compound  space group  system  functional  shortest hydrogen-molybdenum distance [Å]  distance from H to the nearest ideal Mo lattice site [Å]  H hop length [Å]
Mo  Im-3m, cubic  H diffusing interstitially, rate-limiting transition state for 3D diffusion, H adjacent to 5 Mo  r2SCAN  1.77  1.65  1.12